Computed values

Task: estimate the DFT-PBEsol result for YRuIr in Imma (+1.5% biaxial strain in the (001) plane).
Answer: calculated band gap 0.0 eV

Task: estimate the PET-MAD-S 1.6+D3(BJ) (machine-learned potential) result for TiSi2C3 in P6_3mc.
Answer: lowest optical phonon at the zone centre (negative if imaginary) 86.99 cm⁻¹, mean lattice thermal conductivity at 300 K 166.8 W/(m K), lattice thermal conductivity across the c axis at 300 K 205.6 W/(m K), lattice thermal conductivity along the c axis at 300 K 89.31 W/(m K) and mean lattice thermal conductivity at 300 K with a single isotope of each element 193.1 W/(m K)

Task: estimate the PET-OMAD-S (machine-learned potential) result for KNaCdSnS4 in I-4.
Answer: lowest optical phonon at the zone centre (negative if imaginary) 55.61 cm⁻¹

Task: estimate the PET-OMAD-S (machine-learned potential) result for Cd2InGa3O8 in R-3m.
Answer: bulk modulus 158 GPa

Q: What does DFT (LDA) give for MgBeSi2As4 in I-4?
A: The hole mass (harmonic mean over directions) is 0.250 m_e, the shear modulus (Hill average) is 40.15 GPa, the Young's modulus (Hill average) is 102.2 GPa, the highest zone-centre vibration of the computed cell is 491.3 cm⁻¹, the energy of mixing from MgSiAs2 and BeSiAs2 in the I-42d structure is 45.04 meV/atom and the Poisson's ratio (Hill average) is 0.273.

Q: What does MS-PBEl give for Ca2ScSe3 in Immm?
A: The formation energy is -1.9 eV per atom.

Experimentally, KTaO3 (Pm-3m) has a band gap of 3.6 eV (n-type).
Task: estimate the hybrid DFT (HSE06) result for KTaO3 in Pm-3m (+1.5% biaxial strain in the (110) plane, other dimensions held).
Answer: calculated band gap 3.4 eV

Q: What does WC give for GeSi2 in P3m1 (-2.4% uniaxial strain along [0001])?
A: The volume is 21 Å³ per atom.